formula & symmetry & theory & elastic constant (C44) [GPa] & elastic constant (C55) [GPa] & elastic constant (C66) [GPa] & elastic constant (C15) [GPa] & elastic constant (C25) [GPa] & elastic constant (C35) [GPa] \\
\hline
AuInSi₂Te₆ & C2/c & r²SCAN+rVV10 & 15.0 & 14.2 & 18.3 & 7.4 & 1.1 & 0.6 \\